Calculated properties

When the Cu–Mg complex (Cu_{i}–Mg_{Hf}) in monoclinic hafnia (charge -3, atom: O with 1 Cu at 2.01 Å, 2 Hf at 2.07 to 2.09 Å, 1 Mg at 2.09 Å and 1 O at 2.54 Å, 2.0 Å from the defect) is calculated with DFT-r2SCAN, the Bader charge of O (ground state) is -1.31 e and the change in the Bader charge of O (from the perfect crystal) is -0.01 e.